Computed values

With transition-state theory on optB88-vdW//r²SCAN+rVV10, we obtain for the reaction Hf(MeCp)2Me(OMe) → C14H19HfO* + H* (by C-H scission; Hf(MeCp)2Me(OMe) = methoxo(methyl)bis(methylcyclopentadienyl)hafnium) on bare Cu(111) surface (surface cell area 1.48 nm², p = 10 Pa) (remark: r2SCAN+rVV10 missed its lab check on sticking probabilities) an activation energy of the reaction from the adsorbed state, from the local Arrhenius slope at 250 °C of 1.28 eV, a base-10 logarithm of the unimolecular rate constant from the adsorbed state in s⁻¹ at 250 °C of -1.4, a log10 of the back-reaction rate constant in s⁻¹ at 250 °C of 4.6 and a log10 of the reactive sticking coefficient at 250 °C of -9.7.

Calculations on CCHCHCHCC on O/Ir(111) at an O precoverage of 5.8 atoms/nm² (A = 1.03 nm²) with r²SCAN+rVV10//rev-vdW-DF2 (remark: the same calculation in rev-vdW-DF2 missed its lab check on clean surfaces) yield an E_f (vs. CH₄(g), H₂(g)) of 8.01 eV and an E_ads − E_ads(clean surface), positive if weaker of 1.08 eV.

Calculations on the Pd_Si defect in zinc-blende SiGe (chemically ordered alloy, total spin moment of 0 μ_B in the 0 charge state and 1 μ_B in the -1 charge state) with hybrid DFT (HSE06) (remark: the same atoms are lower as another defect; the spin is unsure; such values missed their lab check) yield an emission linewidth at 0 K for electron capture by the 0 charge state of 0.07 eV.

With HSE06 on r²SCAN geometries, we obtain for SiGe (F-43m) with Sn on 3.12% of the Si sites (7.3×10²⁰ cm⁻³) (ordered alloy, periodic array of neutral dopants, at the undoped r2SCAN lattice, no spin-orbit coupling) (remark: not checked against measurements) an rms electron–defect scattering matrix element of the dopant multiplied by supercell volume Ω, for q = 0.57 Å⁻¹ at 0.04 eV from the conduction band edge of 18 eV Å³.

Calculations on O migration by the interstitial mechanism in TaN (P-6m2) (in the fastest direction, along [001], under 1 bar of O2, as if the solution stayed dilute and no compound formed) with PBEsol + harmonic transition-state theory on rescaled r²SCAN geometries and vibrations (remark: not checked against measurements; a lower path may have been missed) yield a log10 P (permeability in atoms/m/s, T = 100 °C) of -35.2, a log10 P (permeability in atoms/m/s, T = 400 °C) of -11.7 and a log10 P (permeability in atoms/m/s, T = 800 °C) of -0.7.

Calculations on Co/Si-terminated CoSi(100) with one Si atom 3.0 Å below the surface replaced by B with rev-vdW-DF2 (remark: this method missed its lab check on pure metals; the clean slab may be magnetic) yield an E_form(B_Si) with respect to BH₃(g) − 3/2 H₂(g) and solid Si of 0.40 eV.

With LDA on r²SCAN+rVV10 geometries, we obtain for a substrate-free ZrO₂ film with a thickness of 6 cation layers, cut parallel to the (001) plane of the polar Pca21 crystal (c-axis polarization, 1×2 cell (53 Å²) containing 1 O vacancy and 2 Al in place of Zr, the dopants in the outermost cation plane on the P+ side, with 2 OH⁻ adsorbed on P+ and 2 H⁺ on P−) (remark: the same calculation in r2SCAN+rVV10 missed its lab check; includes a lasting rearrangement of the host; the doped film is only metastable with the dopants in the middle) a solute segregation energy E_segr from the film's mid-thickness (negative for favourable segregation) of -0.561 eV per Al.

Calculations on the Si_In defect in ZnInGaO₄ (indium gallium zinc oxide) (#160) (ordered structure, charge state +1, phonon-carrier scattering neglected, defect concentration 1×10²⁰ cm⁻³, directionally averaged) with r²SCAN + T-matrix and Boltzmann transport (remark: this method missed its lab check on dopants that give free carriers; the defect's scattering is probably a little low; the real, disordered material conducts heat much less well) yield a lattice thermal conductivity κL at 200 K of 36.0 W m-1 K-1, a lattice thermal conductivity κL at 400 K of 15.7 W m-1 K-1 and a lattice thermal conductivity κL at 600 K of 10.2 W m-1 K-1.

With B2GP-PLYP-D3(BJ)//ωB97X-D3(BJ), we obtain for gaseous Ta(NEt)I3 (name: (ethylimido)triiodotantalum) (remark: not checked against measurements; probably a little low, as the bonds to iodine come out too short) a vertical electron affinity of 1.11 eV and a vertical electron detachment energy of the anion of 1.63 eV.

Calculations on monoclinic (P21/c) ZrO2 with Mg on 9.38% of the cation sites and compensating vacancies on 4.69% of the O sites (stress-free, one quasi-random Zr29Mg3O61 cell) with r²SCAN+rVV10 (remark: not checked against measurements; a more distorted form of the stress-free polar phase is lower) yield a ΔE vs. Pca2_1 of -27.1 meV per formula unit.

With PBEsol on HSE06 geometries, we obtain for the V_Zr defect in monoclinic zirconium oxide (#14) (charge -1, spin 1/2, about C1 symmetry, nucleus: O with 1 O at 1.31 Å and 1 Zr at 2.75 Å, part of the defect and with the most spin) (remark: the state is in doubt) a ¹⁷O hyperfine coupling (Axx + Ayy + Azz)/3 of -23.6 MHz, a ¹⁷O dipolar hyperfine coupling T (A∥ = a_iso + 2T) of -94.9 MHz, an eQV_zz/h at the ¹⁷O nucleus of 16.3 MHz and a net unpaired spin inside the atomic Voronoi polyhedron of 0.571 electrons.

Calculations on solid Hf(C13H21)(C7H7) (C13H21 has SMILES CC(C)(C)c1cc[c-](C(C)(C)C)c1, C7H7 has SMILES C1=CC=C[CH-]C=C1) (hypothetical molecular crystal isostructural with its zirconium counterpart, space group P21/c, 4 formula units per primitive cell) with rev-vdW-DF2 (remark: this method missed its lab check on differences between like compounds; this functional's sublimation energies depend on the pseudopotentials) yield a sublimation energy at 0 K without ZPE of 126.2 kJ/mol, a molar enthalpy of sublimation at T = 298 K, taken as the electronic sublimation energy minus 2RT of 121.3 kJ/mol, a negative of the intermolecular contribution to the lattice energy (−U_inter) of 128.2 kJ/mol and an energy change on relaxing an isolated molecule from its crystal geometry of -2.0 kJ/mol.